r2SCAN gives InLu3C [Pm-3m] a mass density of 9.995 g/cm^3, an average distance from each atom to its closest neighbor of 2.581 angstrom, a cell parameter a of 4.766 angstrom and a mean In-site bond distance (CN = 12) of 3.370 angstrom.